Calculated properties

CoFe in Pm-3m, in tension along [110], other stresses relaxed; DFT (PBEsol) (remark: past the first instability in PBEsol); shortest Co–Fe bond length at peak stress among bonds present in the unstrained crystal 2.38 Å; longest Co-Fe distance at maximum stress among pairs that are neighbours in the undeformed lattice 2.78 Å; shortest Co–Co bond length at peak stress among bonds present in the unstrained crystal 2.54 Å; longest Co–Co bond length at peak stress (bonds as defined in the unstrained crystal) 3.19 Å; shortest Fe–Fe bond length at peak stress among bonds present in the unstrained crystal 2.54 Å; longest Fe–Fe bond length at peak stress (bonds as defined in the unstrained crystal) 3.19 Å